{"formula": "the reaction MoO2Cl2* → MoO2Cl* + Cl* on Si-terminated Mo3Si(110) precovered with 8.9 Si per nm²", "case": "1.35 nm² cell", "xc": "r2SCAN+rVV10//rev-vdW-DF2", "remark": "the same calculation in rev-vdW-DF2 missed its lab check on clean surfaces' barriers; an adsorbed state may be short-lived; no saddle, as the path falls straight to the products", "barrier along the proposed path, relative to the adsorbed reactant [eV]": 0.13}
{"formula": "monoclinic ZrO2", "sg": "P21/c", "case": "C dopant on an O site, O site, CN = 3 (Zr), d_avg = 2.09 Å, M = 1 μB (q = +5), 0 μB (q = +4), metastable at q = +5", "xc": "DD-r2SCAN", "remark": "it has rearranged away from the named sites; one charge is never the lowest (negative U)", "mass-weighted displacement ΔQ between charge states +5 and +4 [amu^½ Å]": 4.47, "largest atom displacement on changing charge state, +5/+4 [angstrom]": 0.62}
{"formula": "(01-12) InF3", "case": "ligand transfer F* + SOCl2 → Cl* + SOFCl, which hands Cl to a top In atom (originally bonded to 6 F), 1.17 nm² supercell", "xc": "RPBE//r2SCAN+rVV10", "remark": "not checked against measurements", "adsorption energy of the unreacted molecule (negative = exothermic) [eV]": 0.24, "reaction energy from the separated reactants to the separated products [eV]": -0.20, "energy of reaction from the isolated reactants to the adsorbed products, without desorption [eV]": 0.30, "product desorption energy [eV]": -0.50}
{"formula": "decomposition of surface-bound CHCCHCHO to surface-bound CHCHCCH and oxygen adatom on Rh(100)", "xc": "harmonic transition-state theory on RPBE//rev-vdW-DF2", "lg(k_fwd/s⁻¹) at 200 °C": 2.1, "lg(k_fwd/s⁻¹) at 300 °C": 4.0, "lg(k_fwd/s⁻¹) at 400 °C": 5.4, "300 °C reverse rate constant per site at unit coverages, log10(k/s⁻¹)": 2.4}
{"formula": "substitutional tungsten (W_Zn) with additional hydrogen near the a-HfO2/a-InGaZn4O7 heterointerface", "case": "in the amorphous HfO2, 0.3 Å away from interface 1", "xc": "HISS", "remark": "one site in one model; one charge is only metastable; the glass itself may hold the carrier; the passivant doesn't stay bonded at the defect; includes a wider rearrangement of the stack; its depth differs with its charge; the same calculation in HSE06 missed its lab check", "(+4/+1) charge transition level above the a-InGaZn4O7 VBM [eV]": 3.91}
{"formula": "amorphous oxide with a metal composition of In:Ga:Zn = 2:3:1", "case": "In atom (bonded to 6 O; 3.71 Å from the defect) at interstitial H (charge -1; as H on metal; nearest metals Ga at 1.7 Å, In at 1.9 Å, Ga at 2.8 Å, Ga at 3.0 Å and Ga at 3.0 Å)", "xc": "LAK on r2SCAN geometries", "remark": "such values missed their lab check, which had only other elements; a learned potential made the glass; usually not the lowest form at this charge", "C_Q(¹¹⁵In) [MHz]": -167}
{"formula": "otherwise clean GaAs(110) at ε∥ = +3.0%", "case": "reaction CH3* + H* → CH4(g) (recombinative desorption) at two bonded surface atoms (Ga-CH3 and As-H), 1.44 nm² supercell", "xc": "transition-state theory on r2SCAN+rVV10", "remark": "this method missed its lab check on barriers; a higher saddle may lie on the way", "log10 of k in 1/s for the activated step at a temperature of 400 °C": 1.5, "log10 of k in 1/s for the activated step at a temperature of 550 °C": 3.6, "log10 of k in 1/s for the activated step at a temperature of 700 °C": 5.1}
{"formula": "reaction of H3O⁺(aq) with the ZrO2 model cluster Zr(OH)3-OZr(OH)3 that hydrolyzes the Zr–O bond", "case": "hydrolysis route, +1 explicit H2O, 1 M etchant", "xc": "B3LYP-D4/C-PCM", "remark": "this method missed its lab check; a structure keeps a stray imaginary mode; the metal has fewer neighbors than in many solids, so may react far more easily than its film; the metal may hold too few waters; with so few waters the barrier may be far off; ωB97M-V's barriers on metals are below measured ones; forms with a further bridge, which can be much lower, were left out", "free energy rise between the two structures that determine the ωB97M-V barrier (25 °C) [kJ mol⁻¹]": 49.3}
{"formula": "MoC", "sg": "P-6m2", "case": "Ge diffusing by the vacancy mechanism, substitutional on the Mo site, paired with V_Mo", "xc": "PBEsol on r2SCAN geometries", "remark": "not checked against measurements; a lower resting form in this method isn't counted", "binding energy of the solute–vacancy pair (positive values mean binding) [eV]": 0.50}
{"formula": "theta-Al2O3", "case": "complex formed by an Al vacancy and a N dopant on an O site, charge -3, spin 1/2, on the Al site with 4 O at a mean 1.77 Å and the O site with 3 Al at a mean 1.83 Å, about Cs symmetry, nucleus: Al with 4 O at 1.76 to 1.83 Å, 2.47 Å from the atom with the most spin, mean of 2 alike", "xc": "PBEsol on HSE06 geometries", "aluminum-27 nuclear quadrupole coupling eQV_zz/h [MHz]": -9.26, "N↑ − N↓ in the atom's Voronoi cell [electrons]": -0.004}
{"formula": "2×1-reconstructed Ge(001), otherwise Cl-terminated", "case": "reaction C2H4(g) → C2H4* (addition to dangling bonds; one C atom bonds to each site) at the two atoms of one dimer (bare Ge and bare Ge), 2.56 nm² supercell", "xc": "r2SCAN+rVV10", "remark": "this method missed its lab check on barriers", "ΔE‡ (from the adsorbed state) [eV]": 0.30, "apparent activation energy (TS relative to the separated reactants) [eV]": -0.81, "energy barrier of the reverse step [eV]": 0.94}
{"formula": "Pd2Al3", "sg": "P-3m1", "case": "free-standing (0001) slab, 3.1 nm thick,, 30 atomic planes, Al termination top and bottom, bulk-truncated d12(Al–Pd) = 1.02 Å, 300 K, I ∥ [11-20]", "xc": "RPBE on rescaled r2SCAN geometries", "remark": "not checked against measurements", "ballistic conductance per width G/W at -0.2 eV relative to the Fermi level [G₀/nm]": 22.7, "ballistic conductance per width G/W at -0.1 eV relative to the Fermi level [G₀/nm]": 22.9, "ballistic conductance per width G/W at +0.1 eV relative to the Fermi level [G₀/nm]": 20.2, "ballistic conductance per width G/W at +0.2 eV relative to the Fermi level [G₀/nm]": 20.2}
{"formula": "incoming I atom adsorbed on Ru(0001) with 6.9 Cl per nm² already on the surface", "case": "supercell area of 1.02 nm²", "xc": "optB88-vdW//rev-vdW-DF2", "remark": "the same calculation in rev-vdW-DF2 missed its lab check on clean surfaces", "adsorption energy E_ads (negative = bound) [eV]": -2.30, "change in E_ads with respect to the pristine surface (positive = less strongly bound) [eV]": 1.30}
{"formula": "hydroxylated wurtzite ZnO(0001) surface with 5.6 OH per nm² in bridge sites", "case": "Cl atom (in AlCl2; bonded to Al, and to Zn of the surface) of reacted AlCl3 (split into AlCl2 (on O and Zn) and Cl (on Zn)), adsorbate coverage of 0.92 per nm²", "xc": "HSE06 ΔSCF on r2SCAN+rVV10 geometries", "remark": "its lab check passed, but had no case like this; the slab has an unscreened polarization field; the slab's own field lowers the top's lines by roughly 0.2 eV against the substrate's; other products may be lower", "Cl 2p3/2 core ionization energy (relative to the vacuum level of the surface with no adsorbate, calibrated using one experimental peak) [eV]": 202.77}
{"formula": "the reaction N2O* → NO* + N* on Ir(111) precovered with 1.9 (EtCp) per nm²", "case": "1.61 nm² cell", "xc": "harmonic transition-state theory on RPBE//rev-vdW-DF2", "remark": "the layer rearranges into a lower form than its reference", "300 °C reverse rate constant per site at unit coverages, log10(k/s⁻¹)": 0.2}
{"formula": "amorphous In-Zn-O with In:Zn = 1:5", "case": "O atom (neighbours Zn at 1.94 Å (which has 4 O), Zn at 2.04 Å (4 O), Zn at 2.05 Å (5 O), In at 2.06 Å (5 O)), undefected host, quenched structure no. 4", "xc": "LAK ΔSCF on r2SCAN geometries", "remark": "not checked against measurements; a learned potential made the glass", "O 1s BE shift vs. mean O BE of the defect-free film [eV]": 0.05}